Computed values

N vacancy with added OH near the interface of Al2O3 on GaN(0001), 1.5 Å from the Al2O3/Ga-face GaN(0001) interface (interface 1), on the GaN side; r2SCAN meta-GGA (remark: one site in one model; the defect moves or rebonds away from this site; includes a wider rearrangement of the stack; the passivant doesn't stay bonded at the defect; not checked against measurements); energy of the passivation reaction with O2 and H2 molecules as atom reservoirs, Fermi level at the mid-gap of GaN, exothermic < 0: -3.04 eV; passivation reaction energy (negative if exothermic) from H2O, releasing 1/2 H2, Fermi level at mid-gap of GaN: -0.56 eV